DFT results

Compound & System & Method & Remark & ΔE$_{elec}$ of reaction [eV] & ΔG$_{rxn}$ (200 °C, each gas at 1 bar) [eV] & ΔG$_{rxn}$ (300 °C, each gas at 1 bar) [eV] & ΔG$_{rxn}$ (400 °C, each gas at 1 bar) [eV] \\
\hline
reaction of gaseous TaCl$_5$ with 9/2 SiH$_3$CH$_3$(g) to give solid TaSi$_2$, 5/2 SiCl$_2$(g), 27/4 H$_2$(g) and 9/2 CH$_3$(g) & - & rev-vdW-DF2 & this method missed its lab check, putting depositions too far uphill & 11.64 & 5.69 & 4.63 & 3.55 \\
the reaction Pt(MeCp)(CH3)3(g) + SiH2Cl2(g) → PtSi(s) + cyclo[C(CH2)CHCHCHCH](g) + 3/2 C2H4(g) + 2 H2(g) + 2 HCl(g) & - & r2SCAN+rVV10//rev-vdW-DF2 & this method missed its lab check, putting depositions too far uphill & 2.08 & -1.13 & -1.69 & -2.26 \\
the reaction Ir(acac)3(g) + AlCl3(g) + 12 H2(g) → IrAl(s) + 15/2 C2H4(g) + 3 HCl(g) + 6 H2O(g) & acac: acetylacetonate & RPBE//rev-vdW-DF2 & this method missed its lab check, putting depositions too far uphill & -0.97 & -3.13 & -3.83 & -4.49 \\
reaction 3/2 [RhCl(CO)2]2(g) + 11/6 Si3H8(g) → Rh3Si4(s) + 3/2 SiCl2(g) + 6 CO(g) + 22/3 H2(g) & - & optB88-vdW//rev-vdW-DF2 & this method missed its lab check, putting depositions too far uphill & -0.88 & -8.15 & -9.51 & -10.87 \\
reaction MoOF4(g) + 3 CO(g) → Mo(s) + 2 CF2O(g) + CO2(g) & - & r2SCAN+rVV10//rev-vdW-DF2 & this method missed its lab check, putting depositions too far uphill & 0.36 & 1.44 & 1.63 & 1.82 \\
reaction W(C6H6)2(g) + 5 SiH2Cl2(g) → WSi2(s) + 3 SiCl2(g) + 6 C2H2(g) + 3 H2(g) + 4 HCl(g) & - & optB88-vdW//rev-vdW-DF2 & this method missed its lab check, putting depositions too far uphill & 17.93 & 9.81 & 8.30 & 6.77 \\
reaction Ru(CH2CHCHCH2)(PhEt)(g) + 12 HCOOH(g) → Ru(s) + 24 CO(g) + 20 H2(g) & PhEt: ethylbenzene & r2SCAN+rVV10//rev-vdW-DF2 & this method missed its lab check, putting depositions too far uphill & 32.05 & 6.33 & 2.05 & -2.26 \\
reaction Co(iPr-amd)2(g) + AlI3(g) → CoAl(s) + 2 CH3CN(g) + 7/2 C2H4(g) + 2 HCN(g) + 3/2 I2(g) + 3 CH4(g) & iPr-amd: N,N'-diisopropylacetamidinate & optB88-vdW//rev-vdW-DF2 & this method missed its lab check, putting depositions too far uphill & 7.67 & -0.67 & -2.22 & -3.74 \\
reaction Ni(acac)2(g) + 2/3 Si3H8(g) → NiSi2(s) + 3 C2H2(g) + 4 CO(g) + 20/3 H2(g) & acac: acetylacetonate & RPBE//rev-vdW-DF2 & this method missed its lab check, putting depositions too far uphill & 10.54 & 1.10 & -0.55 & -2.21 \\
the reaction 2 Ni(CH2CHCH2)Cp(g) + SiH4(g) → Ni2Si(s) + 2 CpH(g) + 2 CH3CHCH2(g) & - & optB88-vdW//rev-vdW-DF2 & this method missed its lab check, putting depositions too far uphill & -3.64 & -4.25 & -4.43 & -4.60 \\
net deposition reaction TiCl$_4$ (g) + 4 SiH$_2$I$_2$ (g) -> TiSi$_2$ (s) + 2 SiCl$_2$ (g) + 8 HI (g) & - & RPBE//rev-vdW-DF2 & this method missed its lab check, putting depositions too far uphill & 7.84 & 4.37 & 3.74 & 3.10 \\
reaction Ti(CH3)2Cp2(g) + 7/2 [Al(N(CH3)2)3]2(g) → Al3Ti(s) + 2 Al(N(CH3)2)2(CH3)(g) + 2 AlCp(g) + 17 CH3NCH2(g) + 17/2 H2(g) & - & RPBE//rev-vdW-DF2 & this method missed its lab check, putting depositions too far uphill & 23.61 & 1.03 & -2.97 & -6.97 \\
reaction Ir(EtCp)(cod)(g) + 15/2 N2H4(g) → Ir(s) + 15 HCN(g) + 18 H2(g) & cod: 1,5-cyclooctadiene & optB88-vdW//rev-vdW-DF2 & this method missed its lab check, putting depositions too far uphill & 16.96 & -4.66 & -8.14 & -11.67 \\
the reaction Cu(acac)2(g) + 4 Al(C2H5)3(g) → CuAl2(s) + 2 Al(C2H5)2(acac)(g) + 8 C2H4(g) + 4 H2(g) & acac: acetylacetonate & r2SCAN+rVV10//rev-vdW-DF2 & this method missed its lab check, putting depositions too far uphill & 2.14 & -4.19 & -5.29 & -6.38 \\
the reaction RuH2(PF3)4(g) + 3/2 [Al(CH3)2Cl]2(g) + 1/2 H2(g) → RuAl(s) + 2 Al(CH3)3(g) + 4 PF3(g) + 3 HCl(g) & - & RPBE//rev-vdW-DF2 & this method missed its lab check, putting depositions too far uphill & 5.26 & 0.40 & -0.53 & -1.44 \\
reaction 1/2 [RhCl(CO)2]2(g) + 1/3 H2(g) → Rh(s) + 2 CO(g) + 2/3 HCl(g) + 1/3 Cl(g) & - & RPBE//rev-vdW-DF2 & this method missed its lab check, putting depositions too far uphill & 2.40 & 0.86 & 0.57 & 0.28 \\